DFT results

Al2 Ga2 Sr1 (I4/mmm)
functional: DFT (PBE)
remark: doubtful
mixing energy relative to SrAl₄ and SrGa₄ in the I4/mmm structure: -32.18 meV per atom